Calculated properties

Within SevenNet-l3i5 (machine-learned potential), an ultrathin sheet of scacchite (MnCl<sub>2</sub>) (1 layer) (remark: not the ground state; doubtful: it includes the strain energy of another functional's geometry) is found to have an enthalpy of formation of -1.1 eV atom⁻¹.

WPb<sub>2</sub>O<sub>5</sub> (C2/m, no. 12) was studied in GGA-PBE, where its enthalpy of formation equals -1.7 eV atom⁻¹.